Computed values

rVV10 gives orthorhombic FeNO2F6 (Cmmm) (pressurized to 6 GPa) a minimum optical phonon frequency ω_min at the Γ point (imaginary modes negative) of -38.45 1/cm.

hybrid DFT (HSE06) predicts that tetragonal Hg2GeSiBi4 (I-4) has a volume per atom of 34.3 Å³/atom.

r2SCAN+SOC gives orthorhombic Zr-Ta-Al compound ZrTaAl (Imma) a formation energy of -0.30 eV atom⁻¹.

HSE06+D3(BJ) gives monoclinic C2F4S2 (P21/c) (remark: doubtful: it relaxed to a cell whose proportions differ from the given one's by over 8%) a theoretical band gap of 4.57 eV.